DFT results

film of CdZnTe2(100) [P-4m2] [zincblende (110)] on BaSrTi2O6(100) [I4mm] [perovskite (110)] by r2SCAN+rVV10 with HSE06 band edges → valence offset (film less substrate) 2.70 eV, conduction offset (film less substrate) 0.92 eV
Aem2 Bi2TeO5(100) on Pm-3m TlCl(100) by r2SCAN+rVV10 → work of separation 0.26 J/m², shortest distance across 2.89 Å, interface dipole 0.17 eV